Crystal	Symmetry	Theory	Remark	Energy of formation [eV per atom]
SnCdGeO4	#26	MACE-MPA-0 (machine-learned potential)	doubtful: it relaxed to a cell whose proportions differ from the given one's by over 8%	-1.4
La3ScS6	P3m1	r²SCAN+SOC	-	-2.3
TiSi2C3	#119	PBEsol	-	-0.1
Sc-Pd-In compound Sc2Pd3In2	#166	LDA	doubtful: it includes the strain energy of another functional's geometry	-0.8
PbCaF4	I41/amd	MS0	-	-3.1
rubidium niobium telluride (RbNbTe3)	#36	PBEsol	-	-0.6
strontium aluminum germanide (Sr2Al3Ge)	#166	HSE06	doubtful: it includes the strain energy of another functional's geometry	-0.3
Ga2SeSTe	#9	SevenNet-l3i5 (machine-learned potential)	-	-0.5